DFT results

crystal & symmetry & case & experiment & functional & remark & γ$_{surf}$ [J m-2] \\
\hline
InNi$_{2}$Sb & No. 31 & (100)-oriented surface, 5.8 Å thick film & - & PBE & - & 1.19 \\
fluorite-type CoSi$_{2}$ & - & (111)-oriented surface, 9.3 Å thick film & - & PET-OMat-S (machine-learned potential) & - & 1.28 \\
β-NaFeO2-type MgSiN$_{2}$ & - & (100)-oriented surface, 7.9 Å thick film & - & MACE-MPA-0 (machine-learned potential) & - & 2.01 \\
Ca2CuO3 & Immm & (001) surface, 12.0 Å film & - & optB88-vdW & - & 1.09 \\
RbC$_{8}$ & No. 191 & (10$\bar{1}$0)-oriented surface, 8.5 Å thick film & - & MACE-MPA-0 (machine-learned potential) & - & 2.51 \\
Cd3ZnS2Se2 & Cm & (010) surface, 6.3 Å film & - & PBE & - & 0.32 \\
Nb$_{2}$TaN$_{3}$ & No. 38 & (010)-oriented surface, 8.8 Å thick film & - & MACE-MPA-0 (machine-learned potential) & - & 2.48 \\
Au & - & (111)-oriented surface, 14.1 Å thick film & Au (Fm-3m): mean surface energy 1.41 J/m² (near melting point) & CHGNet 0.3.0 (machine-learned potential) & - & 0.36 \\
Pd & - & (110)-oriented surface, 12.5 Å thick film & Pd (fcc, Fm-3m): mean surface energy 2.1 J/m² & AM05 & doubtful: it includes the strain energy of another functional's geometry & 1.94 \\
PtSrSi & No. 198 & (001)-oriented surface, 6.5 Å thick film & - & AM05 & doubtful: it includes the strain energy of another functional's geometry & 1.28 \\
ordered In$_{0.75}$Ga$_{0.25}$N & No. 8 & (010)-oriented surface, 8.7 Å thick film & - & r²SCAN & doubtful: it includes the strain energy of another functional's geometry & 1.46 \\
chalcopyrite GaCuS$_{2}$ & No. 122 & (110)-oriented surface, 3.8 Å thick film & - & LDA & doubtful: it includes the strain energy of another functional's geometry & 0.66 \\
MnP-type SnPd & - & (010)-oriented surface, 8.0 Å thick film & - & LDA & doubtful: it includes the strain energy of another functional's geometry & 1.40 \\
NiPtTi$_{2}$Si$_{2}$ & No. 26 & (010)-oriented surface, 7.2 Å thick film & - & PET-OMat-S+D3(BJ) (machine-learned potential) & - & 2.99 \\
B1 ScN & - & (001)-oriented surface, 8.9 Å thick film & - & PBE & doubtful: it includes the strain energy of another functional's geometry & 1.14 \\
MoTiN$_{2}$ & No. 164 & (10$\bar{1}$0)-oriented surface, 9.8 Å thick film & - & revPBE & doubtful: it includes the strain energy of another functional's geometry & 1.86 \\